Task: estimate the rev-vdW-DF2 result for a sheet of MnFeTe2 (P-4m2) (1 layer).
Answer: vacuum work function 4.59 eV

Q: What does DFT-LDA give for a (110)-oriented surface of TiCrCN (P4/mmm) (4.2 Å thick layer) (remark: doubtful)?
A: The vacuum work function is 3.87 eV.

Experimentally, YB12 (Fm-3m) has a work function of 4.59 eV (298 K).
Task: estimate the DFT (r2SCAN) result for a (001)-oriented surface of yttrium dodecaboride (Fm-3m) (7.5 Å thick layer).
Answer: vacuum work function 5.27 eV

Task: estimate the DFT (PBEsol) result for the (11-20) surface of PtNiAl3 (P3m1) (4.1 Å film).
Answer: vacuum work function 4.76 eV

Task: estimate the DFT (PBEsol) result for a (11-20)-oriented surface of chromium nitride (P-6m2) (7.9 Å thick layer) (remark: doubtful).
Answer: vacuum work function 4.60 eV

Q: What does DFT (PBEsol) give for a (110)-oriented surface of B1 indium nitride (9.8 Å thick layer)?
A: The vacuum work function is 4.45 eV.

Q: What does DFT (r2SCAN) give for a (10-10)-oriented film of zirconium nitride (thickness ~8 Å, As replacing the outermost N atoms)?
A: The vacuum work function is 4.86 eV.

Q: What does PW91 give for a (111)-oriented surface of Sr3Ca (Pm-3m) (10.2 Å thick layer)?
A: The vacuum work function is 1.06 eV.

Experimentally, the (111) surface of Ag (Fm-3m) has a work function of 4.5 eV (single crystal, (111) face, 298 K, UPS secondary electron cutoff).
Q: What does PBE+D3(BJ) give for the (111) surface of Ag (Fm-3m) (7.0 Å film)?
A: The vacuum work function is 4.49 eV.

Task: estimate the DFT (PBEsol) result for a (10-11)-oriented surface of CdMg3 (P63/mmc) (7.4 Å thick layer).
Answer: vacuum work function 3.79 eV

As measured, NbN (phase not stated) has a work function of 3.92 eV.
Q: What does DFT (PBE) give for the (11-20) surface of WC-type NbN (P-6m2) (5.9 Å film)?
A: The vacuum work function is 4.01 eV.

Task: estimate the DFT (PBE) result for the (100) surface of TaW (Cmmm) (8.0 Å film).
Answer: vacuum work function 3.96 eV

Task: estimate the DFT (PBE) result for a (001)-oriented film of niobium carbide (thickness ~11 Å, Hf replacing the outermost Nb atoms) (remark: doubtful).
Answer: vacuum work function 3.22 eV

Task: estimate the DFT (r2SCAN) result for a (110)-oriented surface of CsCl-type RuHf (9.1 Å thick layer).
Answer: vacuum work function 4.45 eV

Q: What does PW91 give for the (0001) surface of Cu2Al3 (P-3m1) (15.0 Å film)?
A: The vacuum work function is 4.26 eV.

Q: What does DFT (PBE) give for a (010)-oriented surface of VTiSi4 (Amm2) (5.2 Å thick layer)?
A: The vacuum work function is 4.57 eV.

Task: estimate the hybrid DFT (HSE06) result for a (100)-oriented surface of niobium arsenide (I41md) (8.6 Å thick layer).
Answer: vacuum work function 4.82 eV

Task: estimate the DFT (r2SCAN) result for a (110)-oriented surface of SnPtZr (F-43m) (13.6 Å thick layer).
Answer: vacuum work function 4.18 eV

Task: estimate the PBEsol+D3(BJ) result for a (001)-oriented surface of HgNa (Cmcm) (5.3 Å thick layer).
Answer: vacuum work function 2.84 eV

Task: estimate the DFT (r2SCAN) result for a (010)-oriented surface of NiPdSi2 (Pmn21) (16.1 Å thick layer).
Answer: vacuum work function 4.88 eV

Q: What does DFT (r2SCAN) give for a (100)-oriented surface of W2Ta2CN3 (Imm2) (7.3 Å thick layer)?
A: The vacuum work function is 4.70 eV.

Q: What does DFT (PBEsol) give for a (10-11)-oriented surface of Al4Cd (R-3m) (7.5 Å thick layer)?
A: The vacuum work function is 4.16 eV.

Task: estimate the DFT (PBEsol) result for a (001)-oriented surface of Ti4HfN5 (I4/m) (8.7 Å thick layer).
Answer: vacuum work function 2.65 eV

Experiment gives VO2 (P21/c) a work function of 4.81 eV.
Task: estimate the DFT-LDA result for a (100)-oriented surface of rutile vanadium dioxide (P42/mnm) (9.1 Å thick layer).
Answer: vacuum work function 5.99 eV